hybrid DFT (HSE06) run on Al8SbAs7 [F-43m, no. 216], interstitial Zn, ordered alloy (remark: a lower state may be missing; a charge may not be stable; this method missed its lab check on levels) finished: zero-phonon transition energy for hole capture by the q = +1 defect = 0.95 eV, relaxation energy E_rel (hole capture, initial charge +1) = 0.55 eV
DD-RSH-CAM run on GaAl3P4 [P-43m], Hf on Al's site, an ordered alloy (remark: this method missed its lab check on levels) finished: zero-phonon transition energy for hole capture by the q = 0 defect = 1.95 eV, relaxation energy E_rel (hole capture, initial charge 0) = 0.11 eV, Eem (radiative h⁺ capture, initial charge 0) = 1.84 eV, 300 K emission peak width (FWHM) for capture of a VBM hole by the 0 charge state = 0.18 eV
DD-RSH-CAM run on argutite (germanium dioxide), interstitial Ru (remark: a lower state may be missing; this method missed its lab check on levels) finished: zero-phonon transition energy for hole capture by the q = +2 defect = 2.60 eV, relaxation energy E_rel (hole capture, initial charge +2) = 1.22 eV, average phonon energy for hole capture in charge state +2 = 70 meV, S (Huang–Rhys, lower bound) for h⁺ capture at q = +2 = 17.3, classical barrier height Eb for nonradiative h⁺ capture at q = +2 = 0.39 eV, Eem (radiative h⁺ capture, initial charge +2) = 1.38 eV
DD-RSH-CAM run on Al7BN8 [Cm], Cd on B's site, an ordered alloy (remark: a charge may not be stable; this method missed its lab check on levels) finished: zero-phonon transition energy for electron capture by the q = 0 defect = 4.67 eV, relaxation energy for electron capture in charge state 0 = 0.71 eV, mean phonon energy of the q → q − 1 electron-capture transition with q = 0 = 78 meV, lower-bound Huang-Rhys factor for capture of an electron by the defect with charge 0 = 9.1, classical energy barrier to non-radiative electron capture by the defect in charge state 0 = 5.56 eV, free-to-bound emission peak (radiative electron capture, initial q = 0) = 3.97 eV
r²SCAN with HSE06 band edges run on ferroelectric lithium niobate [R3c, no. 161], substitutional Mn impurity at the Li site (remark: this method missed its lab check on levels) finished: zero-phonon transition energy for hole capture by the q = +2 defect = 2.73 eV, relaxation energy E_rel (hole capture, initial charge +2) = 1.26 eV, average phonon energy for hole capture in charge state +2 = 60 meV, S (Huang–Rhys, lower bound) for h⁺ capture at q = +2 = 21.0, classical barrier height Eb for nonradiative h⁺ capture at q = +2 = 0.43 eV, 300 K emission peak width (FWHM) for capture of a VBM hole by the +2 charge state = 0.71 eV
DD-RSH-CAM run on hafnium silicate (HfSiO4) [I4_1/amd, no. 141], substitutional Sr impurity at the Hf site (remark: a charge may not be stable) finished: zero-phonon transition energy for electron capture by the q = -1 defect = 6.88 eV, relaxation energy for electron capture in charge state -1 = 1.53 eV, mean phonon energy of the q → q − 1 electron-capture transition with q = -1 = 80 meV, lower-bound Huang-Rhys factor for capture of an electron by the defect with charge -1 = 19.0, classical energy barrier to non-radiative electron capture by the defect in charge state -1 = 4.67 eV, free-to-bound emission peak (radiative electron capture, initial q = -1) = 5.35 eV
DD-RSH-CAM run on rutile tin dioxide, substitutional Sr impurity at the Sn site finished: zero-phonon transition energy for electron capture by the q = 0 defect = 2.13 eV, relaxation energy for electron capture in charge state 0 = 1.33 eV, mean phonon energy of the q → q − 1 electron-capture transition with q = 0 = 49 meV, lower-bound Huang-Rhys factor for capture of an electron by the defect with charge 0 = 27.2, classical energy barrier to non-radiative electron capture by the defect in charge state 0 = 0.12 eV, free-to-bound emission peak (radiative electron capture, initial q = 0) = 0.80 eV
r²SCAN with HSE06 band edges run on silicon carbodiimide nitride (Si2CN4) [Aea2, no. 41], substitutional Zr impurity at the Si site (remark: may be too deep; the carriers may be the host's own; a charge may not be stable) finished: zero-phonon transition energy for hole capture by the q = -2 defect = 4.59 eV, relaxation energy E_rel (hole capture, initial charge -2) = 1.56 eV, 300 K emission peak width (FWHM) for capture of a VBM hole by the -2 charge state = 0.86 eV
hybrid DFT (HSE06) run on MgZnO2 [Pmc21], Ag on Zn's site, an ordered alloy finished: zero-phonon transition energy for electron capture by the q = 0 defect = 2.11 eV, relaxation energy for electron capture in charge state 0 = 0.96 eV, mean phonon energy of the q → q − 1 electron-capture transition with q = 0 = 63 meV, lower-bound Huang-Rhys factor for capture of an electron by the defect with charge 0 = 15.2, classical energy barrier to non-radiative electron capture by the defect in charge state 0 = 0.34 eV, free-to-bound emission peak (radiative electron capture, initial q = 0) = 1.15 eV
r²SCAN with HSE06 band edges run on MgZn7Se8 [F-43m, no. 216], substitutional Re impurity at the Zn site, ordered alloy, Wyckoff position 4b, coordinated by 4 Se at an average distance of 2.47 Å finished: zero-phonon transition energy for electron capture by the q = +2 defect = 1.86 eV, relaxation energy for electron capture in charge state +2 = 0.20 eV, mean phonon energy of the q → q − 1 electron-capture transition with q = +2 = 23 meV, lower-bound Huang-Rhys factor for capture of an electron by the defect with charge +2 = 8.6, classical energy barrier to non-radiative electron capture by the defect in charge state +2 = 3.44 eV, free-to-bound emission linewidth at room temperature (electron capture in charge state +2) = 0.25 eV
hybrid DFT (HSE06) run on zinc-blende ZnS [F-43m], interstitial Ni (remark: a lower state may be missing; this method missed its lab check on levels) finished: zero-phonon transition energy for hole capture by the q = 0 defect = 2.27 eV, relaxation energy E_rel (hole capture, initial charge 0) = 0.49 eV, average phonon energy for hole capture in charge state 0 = 23 meV, S (Huang–Rhys, lower bound) for h⁺ capture at q = 0 = 21.6, classical barrier height Eb for nonradiative h⁺ capture at q = 0 = 1.62 eV, Eem (radiative h⁺ capture, initial charge 0) = 1.78 eV
DD-RSH-CAM run on Mg3CdTe4 [P-43m, no. 215], substitutional W impurity at the Cd site, ordered alloy finished: zero-phonon transition energy for electron capture by the q = +1 defect = 1.76 eV, relaxation energy for electron capture in charge state +1 = 0.32 eV, mean phonon energy of the q → q − 1 electron-capture transition with q = +1 = 24 meV, lower-bound Huang-Rhys factor for capture of an electron by the defect with charge +1 = 13.7, classical energy barrier to non-radiative electron capture by the defect in charge state +1 = 1.59 eV, free-to-bound emission peak (radiative electron capture, initial q = +1) = 1.43 eV
DD-RSH-CAM run on MgZnSe2 [P-4m2, no. 115], substitutional Ru impurity at the Zn site, ordered alloy finished: zero-phonon transition energy for electron capture by the q = +1 defect = 2.70 eV, relaxation energy for electron capture in charge state +1 = 0.29 eV, mean phonon energy of the q → q − 1 electron-capture transition with q = +1 = 31 meV, lower-bound Huang-Rhys factor for capture of an electron by the defect with charge +1 = 9.5, classical energy barrier to non-radiative electron capture by the defect in charge state +1 = 4.97 eV, free-to-bound emission peak (radiative electron capture, initial q = +1) = 2.41 eV
DD-RSH-CAM run on YAl3N4 [Cm, no. 8], substitutional Rh impurity at the Y site, ordered alloy finished: zero-phonon transition energy for electron capture by the q = +1 defect = 2.30 eV, relaxation energy for electron capture in charge state +1 = 0.80 eV, mean phonon energy of the q → q − 1 electron-capture transition with q = +1 = 80 meV, lower-bound Huang-Rhys factor for capture of an electron by the defect with charge +1 = 10.0, classical energy barrier to non-radiative electron capture by the defect in charge state +1 = 0.71 eV, free-to-bound emission peak (radiative electron capture, initial q = +1) = 1.50 eV
r²SCAN with HSE06 band edges run on Aurivillius-phase strontium bismuth tantalate [Cmc2_1, no. 36], interstitial Co (remark: a lower state may be missing) finished: zero-phonon transition energy for hole capture by the q = +2 defect = 2.02 eV, relaxation energy E_rel (hole capture, initial charge +2) = 0.83 eV, average phonon energy for hole capture in charge state +2 = 50 meV, S (Huang–Rhys, lower bound) for h⁺ capture at q = +2 = 16.4, classical barrier height Eb for nonradiative h⁺ capture at q = +2 = 0.43 eV, 300 K emission peak width (FWHM) for capture of a VBM hole by the +2 charge state = 0.56 eV
r²SCAN with HSE06 band edges run on PbZrO3 [Pbam], Co on Zr's site (remark: this method missed its lab check on levels) finished: zero-phonon transition energy for electron capture by the q = -1 defect = 2.24 eV, relaxation energy for electron capture in charge state -1 = 1.06 eV, mean phonon energy of the q → q − 1 electron-capture transition with q = -1 = 58 meV, lower-bound Huang-Rhys factor for capture of an electron by the defect with charge -1 = 18.2, classical energy barrier to non-radiative electron capture by the defect in charge state -1 = 0.33 eV, free-to-bound emission linewidth at room temperature (electron capture in charge state -1) = 0.65 eV